First-principles data

| compound | space group | functional | NV (300 K) [cm^-3] | valence-band separation Ev1 − Ev2 within the VBM spin channel [eV] | ΔE to VB top of opposite spin [eV] |
|---|---|---|---|---|---|
| EuAg₂Te₂ | P3̄m1, #164 | r²SCAN+rVV10 | 5.3e+19 | 0.00 | 1.13 |